DFT results

SiC [P63mc], single Shockley stacking fault (4,2) on (0001), 6H polytype, Zhdanov numbers counted towards the Si face, with 10×10²⁰ free holes per cm³ by r2SCAN → normal displacement across the fault (positive for expansion) 0.00 Å